PBEsol gives SrMgCoGa2 (P4/mmm) (without spin polarization) an energy relative to the ferromagnetic start of 0.00 meV per Co atom.

HSE06 predicts that CoPt7 (Fm-3m) (without spin polarization) (remark: doubtful: it includes the strain energy of another functional's geometry) has an energy relative to the ferromagnetic start of 3220 meV per Co atom.

LDA gives CdCoF5 (Immm) (antiferromagnetic order between adjacent (001) planes) (remark: doubtful: it includes the strain energy of another functional's geometry) an energy relative to the ferromagnetic start of -14.61 meV per Co atom.